| compound | case | method | remark | energy change from the stoichiometric interface (relative to F2 at 0 K, uncorrected) [eV per F added] |
|---|---|---|---|---|
| short-circuited TiN(111)/HfO2(001)/TiN(111) capacitor with a polar Pca2_1 film and Ti-terminated electrodes | 8 cation planes thick, rock-salt TiN strained to fit the film, abrupt single-domain model, polarization counted from cubic fluorite, with 1/2 F added for each outermost cation at its top interface, polarized toward the top interface | RPBE on r²SCAN+rVV10 geometries | not checked against measurements; includes any change in the interface's reconstruction | -4.23 |